Crystal; Symmetry; Theory; Computed band gap [eV]
WHfSi2; Imm2, No. 44; HSE06; 0.0
YSc2InN4; Pmmm, No. 47; r2SCAN; 1.1